With PET-OMat-S (machine-learned potential), we obtain for the (001) surface of InAlSe2 [C2/c] (22.1 Å film) a specific surface energy of 0.34 J m-2.